compound & symmetry & case & method & remark & result \\
\hline
Hf-doped wurtzite Al$_{0.75}$Sc$_{0.25}$N with Hf on 6.25% of cation sites and charge-compensating vacancies on 2.08% of cation sites & - & (0001) film, equibiaxial strain +2%, one SQS realization, cell contents Al$_{32}$Sc$_{12}$Hf$_3$N$_{48}$ & r²SCAN+rVV10 & - & Bader charge of Al (average) 2.49 e; Bader charge of Sc (average) 1.90 e; Bader charge of Hf (average) 2.37 e; Bader charge of N (average) -2.28 e \\
uncovered (110) face of molybdenum & - & C atom (bonded to 3 H and Pt, and to 2 Mo of the surface) of intact adsorbed Pt(MeCp)Me3, coverage = 0.89/nm2 & r²SCAN ΔSCF on r²SCAN+rVV10 geometries & its lab check passed, but had no case like this; partly dissociated, with a bond stretched by over 18% & C 1s BE (vs. E$_F$, one-point calibration to experiment) 283.93 eV \\
amorphous SiO$_2$ film surface with an areal OH density of 4.1/nm² & - & reaction [C2H2N3]* + Mo(CO)6 → [C2H2N3]Mo(CO)5* + CO at a full inhibitor layer of 1,2,4-triazole (bound by triazole + OH* → C2H2N3* + H2O; 3.4 per nm²), less one molecule per cell,, 1.45 nm² surface unit cell & optB88-vdW//r²SCAN+rVV10 & not checked against measurements; one patch of a glass that a learned potential made; the slab has a lower form & ΔE$_r$ for forming the adsorbed products from the non-interacting reactants -0.28 eV; ΔE$_{rxn}$ (separated reactants → separated products) 0.13 eV \\
SiO2 on 4H-SiC(11-20) & - & C vacancy (charge 0; 3.8 Å into the 4H-SiC from the interface; nearest its centre are Si at 1.8 Å, Si at 1.8 Å and Si at 1.8 Å) in a stack & PBEsol on HSE06 geometries & atoms' shifts narrowly missed their lab check; one small model of the interface & change in Si 2p binding energy on introducing the defect (initial-state model, 2-atom average for the lower-valued of 2 kinds of site 1.8 Å from the defect centre) 0.15 eV; initial-state Si 2p BE shift due to the defect for the atom with the higher of 2 distinct values 1.8 Å from its center 0.31 eV; initial-state Si 2p BE with the defect minus that without it, for one atom 1.9 Å from the defect center 0.07 eV; change in C 1s binding energy on introducing the defect (initial-state model, 2-atom average for the lower-valued of 2 kinds of site 2.9 Å from the defect centre) 0.35 eV; initial-state C 1s BE shift due to the defect for the atom with the higher of 2 distinct values 2.9 Å from its center 0.42 eV; defect-induced ΔE$_B$(C 1s) (initial state, averaged over 2 atoms 3.0 Å from the defect center) 0.20 eV \\
one Hf atom filling a monovacancy 4.6 Å beneath the W(100) surface & - & - & rev-vdW-DF2 & this method missed its lab check on pure metals & substitution energy of Hf for W relative to bulk Hf and bulk W 0.16 eV \\
cleavage of the Ga–P bond by aqueous OH⁻ in the Ga(OH)$_2$(H$_2$O)-PH$_2$ cluster model of GaP & - & no further explicit waters, etchant at 1 mol/L, hydrolysis & DLPNO-CCSD(T)/CBS//B3LYP-D4 plus ωB97M-V/SMD solvation & this method missed its lab check; the change with temperature is unreliable; the metal has fewer neighbors than in many solids, so may react far more easily than its film; the metal may hold too few waters; with so few waters the separated reactants lie too high, so the etchant seems too reactive; ωB97M-V's barriers on metals are below measured ones & lg(k/s⁻¹) per bond from Eyring theory at 80 °C and c(etchant) = 1 mol/L -1.9 \\
zinc blende gallium arsenide & F-43m & H$_\text{i}$-B$_\text{Ga}$ associate, charge 0, C3v symmetry, local vibrational mode: the 2nd highest of 4, a bend or wag of H across its bond to B, 2-fold degenerate & DFT (r2SCAN) & - & proportion of the vibrational mode's kinetic energy localised on the hydrogen of the defect 0.92; proportion of the vibrational mode's kinetic energy localised on the boron of the defect 0.07 \\
clean Si(001)-(2×1) apart from the reaction site & - & reaction H* + H* → H2(g) (recombinative desorption) at neighbouring atoms of two dimers in one row (Si-H and C-H), surface cell area 2.36 nm² & r²SCAN+rVV10 & - & d(H–H) at the TS (bond formed) 0.97 Å; d(Si–H) at the TS (bond cleaved) 1.95 Å; d(C–H) at the TS (bond cleaved) 1.62 Å; lower bound on the imaginary mode frequency at the first-order saddle point 1209 cm^-1 \\
hexagonal tungsten carbide (WC) & P-6m2 & WC-type, (0001)[1-100] shear, other stress components relaxed & RPBE & the same calculation in r2SCAN missed its lab check & theoretical shear strength at the first true-stress peak 33.0 GPa \\
hydroxylated monoclinic ZrO$_2$ (-111) surface with a bridging OH density of 4.5 nm⁻² & - & reaction O-H* + MoCl5 → O-MoCl4* + HCl at a full inhibitor layer of aniline (bound by aniline + OH* → C6H6N* + H2O; 2.3 per nm²), 1.33 nm² surface unit cell & rev-vdW-DF2//r²SCAN+rVV10 & not checked against measurements & ΔE$_r$ for forming the adsorbed products from the non-interacting reactants -0.63 eV \\
AlFI$_2$ adsorbate on the Al/Ni-terminated NiAl(110) facet & - & - & detailed balance with unit sticking on r²SCAN+rVV10//rev-vdW-DF2 & the same calculation in rev-vdW-DF2 missed its lab check on binding energies; a bond is so stretched that an adsorbate may be little more than its pieces; some starts fell apart, so it may be short-lived & log10(k$_{des}$/s⁻¹) at 200 °C -8.7; log10(k$_{des}$/s⁻¹) at 300 °C -4.2; log10(k$_{des}$/s⁻¹) at 400 °C -1.0 \\
gas-phase reaction W(C6H6)2 → W(C6H6) + C6H6 & - & - & PBE0-D3(BJ) & not checked against measurements; a ground state's spin is unsure & ΔH$_r$(T = 298 K) 387.9 kJ/mol; ΔrS at 298 K, 1 bar 195 J/(mol K) \\
SiHMe3 adsorbed on amorphous HfO2 with 6.7 OH per nm² & - & 0.84 intact molecules per nm² & r²SCAN+rVV10 & not checked against measurements; one small patch, and a learned potential made the glass & E$_{ads}$ (negative for stable adsorption) -0.75 eV \\
bixbyite In2O3 & Ia-3 & N on O's site next to interstitial F, charge -1, spin 1/2, about C1 symmetry, nucleus: In with 1 N at 2.13 Å and 5 O at 2.18 to 2.23 Å, 2.13 Å from the atom with the most spin & hybrid DFT (HSE06) & a lower, rearranged state exists; the isotropic part lacks core polarization & smallest-magnitude principal value of the ¹¹⁵In hyperfine tensor -201 MHz; intermediate-magnitude principal value of the ¹¹⁵In hyperfine tensor -202 MHz; A(¹¹⁵In) principal value (largest in magnitude) -207 MHz \\
gaseous ZnCl & - & name: zinc monochloride & ωB97X-D3(BJ) & - & Hirshfeld charge of the zinc atom 0.33 e; Hirshfeld charge of the chlorine atom -0.33 e; Hirshfeld atomic spin population of zinc 0.86; Hirshfeld atomic spin population of chlorine 0.14 \\
surface reaction MoOI$_3$(a) → MoI$_3$(a) + O(a) on the Si termination of hexagonal MoSi$_2$(10-11) & - & - & RPBE//rev-vdW-DF2 & this method puts whole depositions too far uphill; the surface itself rearranges & reaction energy E$_{rxn}$, non-interacting separate adsorbates -0.35 eV \\
monoclinic IGZO (InGaZnO$_4$) & P2/m & point defect Re$_\text{Ga}$, cation-ordered cell, M = 1 μB at charge +3, M = 2 μB at charge +2 & HISS & from an extrapolated curve; such barriers missed their lab check, and real ones can be far lower & classical thermal barrier for hole capture from the 1D configuration-coordinate model, starting charge state +2 0.03 eV \\
amorphous Al$_2$O$_3$ film surface with an areal OH density of 7.2/nm² & - & reaction O-H* + Mo(NtBu)2(NMe2)2 → O-Mo(NtBu)2(NMe2)* + HNMe2 (Mo(NtBu)2(NMe2)2 = bis(tert-butylimido)bis(dimethylamido)molybdenum) at a full inhibitor layer of bis(dimethylamino)dimethylsilane (bound by SiMe2(NMe2)2 + H* → SiC4H12N* + C2H7N; 1.8 per nm²), 1.11 nm² surface unit cell & ωB97M-V//r²SCAN+rVV10 & not checked against measurements; one patch of a glass that a learned potential made; the slab has a lower form & ΔE$_r$ for forming the adsorbed products from the non-interacting reactants -0.40 eV \\
2H-molybdenum ditelluride & - & point defect N$_\text{Te}$ & r²SCAN+rVV10 & - & number of unpaired electrons in the 0 charge state 1; number of unpaired electrons in the -1 charge state 0.0; N local moment for q = 0 (PAW sphere) 0.10 μB \\
third transition state in the aqueous cleavage of the Si-O bond of Si(OH)F2-OSi(OH)3 (a cluster model of SiO2) by HF with H3O⁺ & - & 3 further explicit waters, etchant at 1 mol/L, its parts already together, associative path; at this point: Si-O breaks & ωB97M-V/SMD//B3LYP-D4 & - & Wiberg bond order (WBO) of the silicon–oxygen bond to the leaving group 0.24; IAO charge on the central Si atom 2.06 e; leaving-oxygen IAO charge -0.88 e \\
O–Mg pair (neutral atoms, isolated) & - & lowest electronic state found, relative to the separated-atom limit & scalar-relativistic ωB97M-V & not checked against measurements & V(r = 0.07 Å) 12397.6 eV; V(r = 0.1 Å) 7350.5 eV; V(r = 0.125 Å) 5158.4 eV; V(r = 0.15 Å) 3807.1 eV; V(r = 0.2 Å) 2303.4 eV; V(r = 0.25 Å) 1508.7 eV \\
near-interface Ge dangling bond backed by three Ge, GeO$_2$ on Ge(001) & - & 0.9 Å into the Ge from interface 1, total charge 0, reaction: Ge-H + H′2 → Ge-H′ + HH′ & r²SCAN+rVV10 + transition-state theory with a kT/h prefactor & one path at one site in one model; not checked against measurements & log10 of the forward rate constant (s⁻¹) from the ZPE-corrected barrier at 125 °C -22.4; log10 of the forward rate constant (s⁻¹) from the ZPE-corrected barrier at 400 °C -7.8; log10 of the reverse-reaction rate per second with zero-point vibrational energy correction, 125 °C -23.1; log10 of the reverse-reaction rate per second with zero-point vibrational energy correction, 400 °C -8.2 \\
indium zinc oxide (amorphous, 1 In per 1 Zn) & - & O atom (bonded to 2 In and 2 Zn at 1.93 to 2.15 Å), no defects, quench #3 & LAK on r²SCAN geometries & such values missed their lab check; a learned potential made the glass & ¹⁷O quadrupolar coupling constant C_Q 2.58 MHz \\
an O vacancy in amorphous In-Ga oxide (In:Ga = 1:2) & - & Fermi level at the conduction band minimum, against ½O2 & HISS & a learned potential made the glass; not checked against measurements; some of its traps are shallow in r2SCAN, and may ionise in a larger cell & site-to-site standard deviation of the formation energy in charge state 0 0.44 eV \\
pseudomorphic Fe/Ag(111) & - & 2-layer film & r²SCAN+rVV10 & - & E$_{vac}$ − E$_F$ 3.96 eV; nearest-neighbour distance between first-layer atoms and substrate Ag atoms 2.76 Å; q$_{Bader}$ per atom (first layer) 0.18 e; magnitude of the Hirshfeld spin moment per top-layer atom 3.09 μB; d-band center of the top layer relative to the Fermi level -1.10 eV \\
tetragonal titanium trialuminide (TiAl$_3$) & I4/mmm & one B atom captured by the Ti monovacancy, 5 Al and 3 Ti around the B atom, Al of the host moved out of lattice position & DFT (r2SCAN) & - & ħω_min of the three B normal modes (frozen host) 14 meV; B vibrational energy ħω (middle of three modes, frozen host lattice) 32 meV; highest of the three localised-mode energies of boron (frozen host) 78 meV \\
(Al + Ta)-doped rutile TiO$_2$ (8-f.u. cell, Ti sites substituted with 1 Al and 1 Ta) & - & most stable candidate in the search, (101) layer of P1 symmetry locked in plane to the IrO$_2$ lattice, rutile prototype axes & r²SCAN+rVV10 & this method missed its lab check; for one orientation of the dopants; r2SCAN+rVV10 missed a lab check of how strain shifts anatase's soft mode; undoped rutile TiO2 comes out much too soft & soft-mode frequency ω$_s$ in the a direction 110 cm^-1; soft phonon frequency for polarization along b 118 cm^-1; wavenumber of the soft transverse optical phonon polarised along c 220 cm^-1; relative weight of the soft mode in the phonon part of the permittivity (E ∥ a) 0.21; relative weight of the soft mode in the phonon part of the permittivity (E ∥ b) 0.37; soft-mode fraction of the ionic dielectric tensor component ε$_{ion}$,cc 0.36 \\
β-silicon nitride & P6$_3$/m & V$_\text{N}$-Mg$_\text{Si}$ associate, minimum-energy configuration at every charge state & DD-r²SCAN & not checked against measurements & charge-state -1 relaxation volume, Fermi level pinned to the valence band edge 3.2 Å3; relaxation volume for q = -1, E$_F$ at the CBM 0.9 Å3; strain derivative of the defect formation energy, dE_f/dε, for biaxial tension in the (001) plane, q = -1, E$_F$ at the VBM 0 meV/%; dE_f/dε for uniaxial stress ∥ [100] (ε > 0 in tension, q = -1, E$_F$ = E$_{VBM}$, min. over orientations) -64 meV/%; max ∂E$_{form}$/∂ε for [100] uniaxial stress, tension positive, maximum taken over orientations, charge state q = -1, ε$_F$ = VBM 38 meV/% \\
uncovered (111) face of rhodium & - & F atom (bonded to C; F-C 1.35 Å; one of 4 alike) of intact adsorbed hexafluorobutadiene, coverage = 1.01/nm2 & r²SCAN ΔSCF on r²SCAN+rVV10 geometries & its lab check passed, but had no case like this & F 1s BE (vs. E$_F$, one-point calibration to experiment) 685.38 eV \\
Si (Fd-3m) with Al on 0.781% of the Si sites (3.9×10²⁰ cm⁻³) & - & periodic array of neutral dopants, at the undoped r2SCAN lattice & DFT (r2SCAN) & not checked against measurements & calculated band gap change due to dopant-induced lattice strain alone 0.004 eV \\
cubic niobium (Nb) & Im-3m & Si$_\text{i}$ migration & PBEsol on r²SCAN geometries & not checked against measurements; activation energies built on it missed their lab check & 3D migration barrier 0.27 eV \\
Rh_Mo substitutional defect in amorphous MoN & - & averaged over the different sites & DFT (r2SCAN) & not checked against measurements; a learned potential made the glass; only 2 sites gave a value; sites were chosen for an easy hop of the host's atom & energy gained on bringing a Mo vacancy from far away to a neighbouring site 0.15 eV; activation energy offset from molybdenum self-diffusion by vacancy hopping (migration energy difference minus vacancy binding energy) -0.77 eV \\